Simulation summary

PBEsol ΔSCF on r²SCAN+rVV10 geometries run on clean W(110) surface, surface W atom (bonded to 2 H and 10 W; level with the adsorbate-free surface's top heavy atom) beside reacted H2 (split into 2 × H (on W)), coverage = 0.88/nm2 (remark: its lab check passed, but had no case like this; other products may be lower) finished: core-level W 4f7/2 binding energy (from the Fermi level, calibrated to one measured line) = 31.25 eV, core-level W 4f7/2 binding-energy shift (relative to the substrate's own line) = -0.14 eV